DFT results

CoBr2 (space group P-3m1), sheet, 2 layers
functional: r2SCAN+rVV10
electron affinity χ: 5.15 eV

Cs3Cl2Br(11-20) slab (space group P-3m1, no. 164), 12.4 Å film
functional: rMGGAC
electron affinity χ: 0.50 eV

La2ZnPtO6(11-20) slab (space group R-3, no. 148), 11.4 Å film
functional: WC
electron affinity χ: 4.56 eV

Pb3S2Se (space group Immm), (010) surface, 12.0 Å film
functional: r2SCAN meta-GGA
electron affinity χ: 3.03 eV

BaCa2Br6(11-20) slab (space group P-31m, no. 162), 3.7 Å film
functional: r2SCAN+D3(BJ)+SOC
electron affinity χ: 2.15 eV

In4GaAs4Sb(010) slab (space group Cm, no. 8), 8.6 Å film
functional: GGA-PBEsol
electron affinity χ: 3.97 eV

SrMg3SnN4(010) slab (space group Cm, no. 8), 6.9 Å film
functional: HSEsol
electron affinity χ: 3.49 eV

HfSi2C3(100) slab (space group Imm2, no. 44), 4.8 Å film
functional: HISS
electron affinity χ: 4.08 eV